DFT results

formula  symmetry  system  functional  remark  result
4H-silicon carbide  -  carbon-on-silicon antisite adjacent to a silicon vacancy (C(Si)–V(Si)), 4H polytype, charge -1, spin 3/2, on the hexagonal site of Si and the quasi-cubic site of Si, about Cs symmetry, nucleus: C with 1 C at 1.57 Å and 2 Si at 1.88 to 1.89 Å, with the most spin  DD-PBE0 on HSE06 geometries  -  isotropic ¹³C hyperfine coupling constant 37.4 MHz; ¹³C anisotropic hyperfine parameter b (A∥ = a + 2b) 21.2 MHz; Voronoi spin population of the atom 0.700 electrons
RhCl2* + H* → RhCl* + HCl* on RhAl(110) (Al/Rh termination)  -  -  rev-vdW-DF2  this method missed its lab check; only an estimate, as no saddle converged; the top lies below the separated reactants or products  E_TS − E_IS, with the reactants adsorbed separately as the initial state 1.72 eV
pristine C54 TiSi2(001)  -  surface Ti atom (bonded to 7 Si, and to Cl of the adsorbate; level with the adsorbate-free surface's top heavy atom) beside adsorbed atomic Cl, 0.64 nm⁻² coverage  r²SCAN ΔSCF on r²SCAN+rVV10 geometries  its lab check passed, but had no case like this; the thin slab distorts; the surface is metastable, as it has a lower form; includes a rearrangement of the slab; a bond of the surface opens  Ti 2p3/2 binding energy shift relative to the substrate peak 0.60 eV; initial-state contribution to the Ti 2p3/2 core-level shift relative to the substrate peak 0.89 eV; Ti 2p3/2 core-level shift from the substrate line (final-state part only) -0.29 eV
amorphous InGaZnO_x (In/Ga/Zn molar ratio 1/2/1)  -  O atom (bonded to 3 In and 1 Zn; 2.86 Å from the defect) at interstitial H (charge -1; as H on metal; nearest metals Zn at 1.6 Å, In at 1.9 Å, Ga at 2.8 Å, In at 2.9 Å and In at 2.9 Å)  r2SCAN  not checked against measurements; a learned potential made the glass; usually not the lowest form at this charge; without the cell's charged background, about 0.2 eV higher per unit of positive charge; with the core hole its sign may differ  initial-state oxygen 1s core-electron binding energy minus its mean value in the film without defects -0.21 eV; ΔE_B(O 1s, initial state) with respect to the same site in the defect-free cell 0.13 eV
(101)-oriented α-cristobalite SiO2 with single ≡Si–OH groups at a surface concentration of 4.9 nm⁻²  -  reaction O-H* + SiMe3(NMe2) → O-SiMe3* + HNMe2 (SiMe3(NMe2) = (dimethylamino)trimethylsilane), 1.63 nm² periodic slab model  r²SCAN+rVV10  -  bond distance of the new Si-O bond in the final state 1.66 Å
gaseous SrS  -  name: strontium monosulfide  ωB97M-V//ωB97X-D3(BJ)  -  ΔE_relax (cation, neutral geometry → cation geometry) -0.24 eV; negative-ion energy change on relaxing from the neutral's geometry -0.10 eV
β-Si3N4(0001) with 6.0 NH2 and 6.0 NH per nm²  -  gain peak (mostly the scissor of NH2 bonded to Si) in the infrared difference spectrum (after less before, reacting groups only, field normal to the surface, 20 cm-1 line width) of the step N-MoF5* + N2H4 → N-MoF4(NHNH2)* + HF (earlier: MoF6 binds at N-H and loses F as HF; one surface proton had also moved), 1.5 nm² cell  r²SCAN+rVV10  such values missed their lab check in r2SCAN+rVV10; the product may have lower forms  band position (harmonic approximation) 1595 1/cm
RuHfSb  F-43m, #216  r2SCAN lattice parameters and atomic positions  r²SCAN + spin-orbit coupling + Boltzmann transport with a constant mean free path  the same calculation in r2SCAN missed its lab check  apparent carrier density 1/(e·abs(⟨R_H⟩)) at 295 K 2.76 ×10²² cm⁻³; carrier Hall mobility normalised to a mean free path of 1 nm at 295 K 2.11 cm²/(V s)
Ru_3 cluster on the clean distorted cubic TaN(100) surface  -  lowest total energy among the structures sampled, no cluster-surface reaction  r²SCAN+rVV10  this method missed its lab check; the slab's magnetism may be an artefact; a soft, vacancy-free slab, unlike the real crystal  energy per atom above the bulk-metal reference 1.76 eV; binding energy per atom relative to free atoms (positive = bound) 4.91 eV
gas-phase dissociative ionization e⁻ + CuCp(py) → CuCp + pyridine⁺ + 2 e⁻  -  py: pyridine  B2GP-PLYP-D3(BJ)//ωB97X-D3(BJ)  not checked against measurements  thermochemical threshold E_th(0 K) 10.85 eV
otherwise clean Si(001)-(2×1) surface  -  band of the rock of SiH2 bonded to Ge and Si (mixed with the motion of the slab's own bonds; one mode per cell) at the reacting site before the step SiH2* → SiH* + H* (bridging neighbouring atoms of two dimers in one row (Si and Ge)), slab model with a cell area of 2.4 nm²  r²SCAN+rVV10  not checked against measurements; this method's intensities are noisy on Si and Ge, and weak ones by twofold or more  IR intensity per cell from the dynamic dipole normal to the surface 0.7 km/mol
zinc-blende indium arsenide  -  indium-site calcium (Ca(In)), q = -1, defect density 1×10²⁰ cm⁻³, without phonon-carrier scattering  HSE06 (partly with r²SCAN force constants) + T-matrix and Boltzmann transport  the same calculation in r2SCAN missed its lab check on dopants that give free carriers  phonon thermal conductivity at 300 K with the defect's mass mismatch but unchanged force constants 22.8 W/m-K